(0001) slab in vacuum with 7 cation layers cleaved from bulk wurtzite ZnO (space group P6_3mc), 2×2 cell, with 2 × (OH⁻ added on the positive face and H⁺ added on the negative face), doped with 1 Mg for Zn per 36 Å² cell, dopants in the outermost cation layer at the polarization's positive face by PBEsol on r²SCAN+rVV10 geometries (remark: the same calculation in r2SCAN+rVV10 missed its lab check) => segregation energy from the film's middle (negative if favorable) -0.277 eV per Mg
unsupported 6-cation-layer (100) slab cleaved from ferroelectric o-HfO₂ (Pca21), polar axis c, 1×2 cell, bare, doped with 1 Mg for Hf and 1 O vacancy per 51 Å² cell, dopants in the outermost cation layer by one-shot HSE06 on r²SCAN+rVV10 orbitals and geometries (remark: the same calculation in r2SCAN+rVV10 missed its lab check; the doped film is only metastable; the doped film is only metastable with the dopants in the middle; includes a rearrangement of a face with the dopants in the middle) => segregation energy from the film's middle (negative if favorable) -1.303 eV per Mg
a free-standing (001) film of 6 cation layers cut from polar orthorhombic (Pca21) ZrO2, polar axis c, 1×2 cell, with 2 × (OH⁻ added on the positive face and H⁺ added on the negative face), doped with 1 Mg for Zr and 1 O vacancy per 53 Å² cell, dopants in the outermost cation layer at the polarization's positive face by r²SCAN on r²SCAN+rVV10 geometries (remark: the same calculation in r2SCAN+rVV10 missed its lab check; the doped film is only metastable; includes a lasting rearrangement of the host; the doped film is only metastable with the dopants in the middle; includes a rearrangement of a face with the dopants in the middle) => segregation energy from the film's middle (negative if favorable) -0.256 eV per Mg